Calculations on the reaction Hf(NMe2)4 → Hf(NMe2)3* + NMe2* (Hf(NMe2)4 = tetrakis(dimethylamido)hafnium) at a full inhibitor layer of hexamethyldisilazane (bound by SiMe3(NHSiMe3) → Si2C6H18N* + ½ H2; 1.9 per nm²) on bare Ru(0001) surface (1.57 nm² cell) with r2SCAN+rVV10 (remark: an unconfirmed saddle; the inhibitors move aside, over an unknown barrier) yield a Bader charge of the reacting Ru atom at the transition state of 0.20 e, a Bader charge of the reacting Hf atom at the transition state of 2.32 e and a Bader charge of the reacting N atom at the transition state of -1.13 e.